DFT results

Compound; Symmetry; Case; Theory; Remark; Result
PtIn2GeO6; R3; +2.4% uniaxial strain along [0001]; r2SCAN meta-GGA; -; mean ε_trans -0.729 %
Ag3CuSe2; No. 166; -; r2SCAN meta-GGA; -; calculated direct gap E_g,dir 1.456 eV
Sr2CN2F2; No. 164; -; PET-MAD-S 1.6 (machine-learned potential); -; bulk modulus B_0 69 GPa
Fe6O; No. 162; -; r2SCAN meta-GGA; -; E_f -0.19 eV/atom
Li3PdGa3Sn2; No. 189; -; r2SCAN meta-GGA; -; V/N 17.7 Å3/atom
Ti4InAs3; P63/mmc; +3% biaxial strain in the (11-20) plane; HSE12; -; mean density of states in a window of roughly ±0.4 eV centred on E_F 0.392 states/eV per atom
ScAgGa; No. 187; -; MACE-MPA-0 (machine-learned potential); -; "single-crystal elastic constant C44 32.65 GPa; Poisson's ratio (Voigt–Reuss–Hill average) 0.275; longitudinal sound speed in the polycrystalline material 4.534 km s⁻¹; shear sound speed (polycrystalline) 2.526 km s⁻¹; elastic Debye temperature θ_D 314.9 K"
C10H10Br6IN2P; No. 12; -; r²SCAN+D4; doubtful; directionally averaged hole effective mass (harmonic mean) 1.405 mₑ
La2Ir3CuGa4; No. 115; +1% (110) biaxial strain; r2SCAN meta-GGA; -; "a-axis length 4.232 Å; cell length c 10.56 Å; mass density 10.51 g/cc; mean distance to the closest neighbouring atom 2.654 Å; shortest center-to-vertex distance in the La coordination polyhedron 3.191 Å; maximum first-shell bond length around lanthanum 3.390 Å"
Pb5SnSe3S3; No. 123; -; DFT (PBEsol); -; E_f -0.52 eV/atom
Co2Ag2CuRh; No. 12; -; PET-OMat-S (machine-learned potential); -; V/N 14.1 Å3/atom
In2Al4As5Sb; No. 156; -; MACE-MPA-0+D3(BJ) (machine-learned potential); -; lowest q = 0 optical phonon frequency ν_opt (minus sign if imaginary) 31.78 1/cm
Mn2IrO4; No. 74; 46% unlike-species pairs, Imma ordering; HSE06 hybrid DFT; not the ground state; calculated band gap E_g 2.16 eV
Na5CuO2Te; P4/mmm; -; DD-PBE0; -; calculated band gap E_g 3.33 eV
Y2CuAgO4; No. 187; -; r2SCAN meta-GGA; -; calculated band gap E_g 2.40 eV
ReRu3; No. 194; -; SevenNet-0 (machine-learned potential); -; E_f -0.10 eV/atom
HfTi2Si3; C2; -; DFT (PBEsol); -; E_f -0.84 eV/atom
FeRhCo2; P4/mmm; -; WC; doubtful: it includes the strain energy of another functional's geometry; E_f 0.07 eV/atom
Sr3ZrFe2O9; No. 123; -; r2SCAN meta-GGA; -; "mean density of states in a window of roughly ±0.4 eV centred on E_F 0.116 states/eV per atom; spin polarization ratio near the Fermi energy 43.39 %; maximum local spin moment 3.439 μB"
Sn4SO7; No. 146; -; HSE06 hybrid DFT; -; calculated band gap E_g 1.49 eV
ordered In0.25Ga0.375Al0.375N; No. 156; -; PBEsol+D3; -; calculated direct gap E_g,dir 1.129 eV
Y3Pd2In3; No. 189; -1.6% (0001) biaxial strain; HSE06 hybrid DFT; -; V/N 23.1 Å3/atom
BaZrN2; No. 166; -; DFT-LDA; -; elastic Debye temperature θ_D 505.6 K
CaZrO3 (calcium zirconium oxide); No. 167; -; N12; -; lowest q = 0 optical phonon frequency ν_opt (minus sign if imaginary) -138.3 1/cm